Relaxed structures from a DFT study of the aqueous cleavage of the Si-O bond of SiF3-OAl(OH)2(H2O) (a cluster model of a silicate of Al) by HF with H3O⁺; 3 further explicit waters, its parts already together

They can include metastable forms and fragments. Learned potentials proposed many of the starting structures.

The reactants' complex (1 Al, 4 F, 14 H, 8 O and 1 Si atoms, charge +1, singlet), relaxed in B3LYP-D4 in a continuum of water:
28
pbc="F F F"
O 1.935 0.373 -0.206
Al 0.187 -0.433 -0.048
O -0.129 0.77 1.408
O -1.497 -1.236 0.416
O 0.489 -1.552 -1.429
Si 1.052 -2.969 -1.757
F 0.303 -4.169 -1.015
F 0.944 -3.32 -3.31
F 2.598 -3.168 -1.403
F -2.615 0.542 1.755
O -2.807 1.952 -0.428
O -0.6 0.851 -1.245
O 1.598 2.798 0.861
O 1.013 -1.714 1.216
H 2.011 1.32 0.09
H -1.098 0.854 1.679
H 2.199 3.166 1.528
H -2.11 -0.62 0.953
H -2.734 2.9 -0.235
H -0.72 0.549 -2.158
H -2.851 1.499 0.458
H 1.36 3.54 0.282
H 0.437 -2.137 1.874
H 0.295 1.658 1.368
H -1.453 1.33 -0.967
H -2.013 -1.629 -0.305
H 2.381 0.294 -1.065
H 1.824 -1.448 1.681

The products' complex (1 Al, 4 F, 14 H, 8 O and 1 Si atoms, charge +1, singlet), relaxed in B3LYP-D4 in a continuum of water:
28
pbc="F F F"
O 1.633 -1.185 -2.174
Al 0.352 -0.935 -0.726
O 0.06 0.869 -1.318
O 0.887 -2.698 -0.017
O -0.737 -0.692 0.83
Si 0.109 2.748 1.943
F -0.171 1.318 2.709
F 1.598 2.107 1.392
F -1.336 3.362 2.528
F 0.939 3.903 2.731
O 1.877 -0.275 0.284
O -1.015 -1.543 -1.718
O -3.097 -0.605 -0.311
O -0.374 2.875 0.354
H 2.587 -1.246 -2.003
H -1.265 3.236 0.221
H 1.824 0.621 0.7
H 0.278 -3.134 0.603
H -0.502 -0.092 1.563
H -2.505 -1.024 -0.995
H 1.187 -3.379 -0.642
H -1.072 -2.503 -1.817
H -3.737 -1.289 -0.062
H 0.598 1.198 -2.056
H 2.272 -0.874 0.939
H -0.095 1.637 -0.694
H 1.419 -1.804 -2.892
H -1.714 -0.598 0.626

An intermediate (1 Al, 4 F, 14 H, 8 O and 1 Si atoms, charge +1, singlet), relaxed in B3LYP-D4 in a continuum of water:
28
pbc="F F F"
O 2.241 0.6 1.002
Al 0.335 0.221 1.036
O 0.168 1.411 2.575
O -1.55 -0.112 1.173
O 0.513 -0.962 -0.256
Si 1.147 -1.293 -1.688
F -0.236 -2.189 -2.213
F 0.934 -0.302 -2.98
F 2.054 -2.633 -1.931
F 2.635 -0.426 -1.366
O -2.45 -1.042 -1.128
O -0.039 1.777 -0.036
O -1.531 1.368 -2.122
O 0.688 -1.122 2.434
H 2.614 0.325 0.126
H 0.085 2.368 2.426
H -2.008 0.545 -1.866
H -1.976 -0.487 0.344
H -3.283 -1.518 -1.263
H 0.707 2.339 -0.3
H -1.734 -1.598 -1.512
H -0.913 1.081 -2.815
H 1.087 -1.946 2.105
H 0.738 1.288 3.353
H -0.623 1.65 -0.86
H -2.14 0.567 1.535
H 2.59 1.479 1.224
H -0.054 -1.388 3.004

An intermediate (1 Al, 4 F, 14 H, 8 O and 1 Si atoms, charge +1, singlet), relaxed in B3LYP-D4 in a continuum of water:
28
pbc="F F F"
O 1.066 -1.076 -1.698
Al -0.515 -0.346 -0.882
O -1.337 -0.201 -2.622
O -1.194 -2.159 -0.785
O 0.332 -0.541 0.765
Si 1.918 -0.062 1.564
F 2.76 -0.877 0.272
F 1.007 0.708 2.799
F 1.84 -1.52 2.418
F 3.379 0.346 2.29
O 0.143 1.409 -1.118
O -2.098 0.219 0.007
O -1.515 1.564 2.14
O 1.896 1.425 0.619
H 1.848 -1.066 -1.083
H -2.078 -0.776 -2.879
H -0.49 2.138 -1.012
H -2.149 -2.328 -0.716
H -0.088 -1.225 1.308
H -2.804 0.652 -0.499
H -0.812 -2.856 -1.345
H -1.942 0.752 0.862
H -0.625 1.251 2.419
H -1.488 0.67 -3.029
H 0.915 1.548 -0.412
H 2.767 1.673 0.278
H 1.357 -0.758 -2.568
H -2.09 1.434 2.909

An intermediate (1 Al, 4 F, 14 H, 8 O and 1 Si atoms, charge +1, singlet), relaxed in B3LYP-D4 in a continuum of water:
28
pbc="F F F"
O 0.779 1.401 -1.097
Al 0.32 0.214 0.363
O -0.157 -0.785 1.795
O -0.262 1.836 1.295
O -1.404 0.055 -0.417
Si -2.673 -1.228 -0.6
F -1.415 -2.357 -0.917
F -3.836 -0.077 -0.208
F -3.803 -2.467 -0.607
F -2.838 -0.92 -2.239
O 2.131 0.479 1.017
O 0.94 -1.336 -0.644
O 3.392 1.867 -0.905
O -2.425 -1.563 1.22
H 0.391 1.218 -1.968
H -1.449 -1.301 1.566
H 2.788 0.936 0.43
H 0.072 2.705 1.015
H -1.816 0.923 -0.549
H 0.164 -1.897 -0.895
H -0.245 1.821 2.267
H 1.455 -1.178 -1.453
H 3.73 2.764 -0.743
H 0.454 -1.465 2.109
H 2.575 -0.287 1.415
H -2.62 -2.475 1.49
H 1.728 1.667 -1.227
H 4.025 1.451 -1.513

An intermediate (1 Al, 4 F, 14 H, 8 O and 1 Si atoms, charge +1, singlet), relaxed in B3LYP-D4 in a continuum of water:
28
pbc="F F F"
O 1.835 1.62 -1.31
Al 1.345 0.108 -0.138
O 0.58 -1.352 0.824
O 0.564 1.417 1.038
O -0.396 0.214 -1.123
Si -1.678 -0.821 -1.57
F -0.551 -2.001 -1.989
F -2.766 0.4 -1.124
F -2.38 -1.842 -0.528
F -2.24 -0.784 -3.089
O 2.895 0.013 0.723
O 1.878 -1.069 -1.587
O -2.063 1.411 1.401
O -1.272 -0.95 2.587
H 2.399 1.431 -2.079
H -0.141 -1.215 1.529
H -2.509 1.219 0.553
H 1.017 1.527 1.89
H -0.681 1.145 -1.136
H 2.634 -1.651 -1.404
H -0.423 1.477 1.205
H 1.147 -1.628 -1.934
H -2.531 2.165 1.794
H 1.188 -2.033 1.15
H 3.619 0.549 0.376
H -1.955 -1.637 2.56
H 2.198 2.415 -0.885
H -1.71 -0.129 2.264

The products' complex (1 Al, 4 F, 14 H, 8 O and 1 Si atoms, charge +1, singlet), relaxed in B3LYP-D4 in a continuum of water:
28
pbc="F F F"
O 2.938 0.243 1.04
Al 0.199 -0.763 -1.238
O -1.594 -0.019 -1.429
O 2.032 -1.352 -0.929
O -0.312 -1.55 0.443
Si -2.027 1.3 2.19
F -1.247 2.316 1.155
F -2.815 0.608 0.837
F -1.27 2.024 3.497
F -3.483 1.738 2.767
O 0.689 0.85 -0.274
O -0.1 -2.23 -2.195
O 0.768 0.246 -2.831
O -1.319 -0.18 2.48
H 2.918 -0.081 1.956
H -0.73 -0.213 3.251
H 0.021 1.449 0.109
H 2.602 -1.456 -1.707
H -0.694 -1.043 1.216
H -0.973 -2.296 -2.603
H 2.563 -0.894 -0.229
H 0.431 -0.032 -3.698
H 0.797 1.217 -2.824
H -1.73 0.701 -2.067
H 1.469 0.818 0.337
H -2.1 0.217 -0.614
H 3.741 0.784 0.968
H -0.772 -2.402 0.39
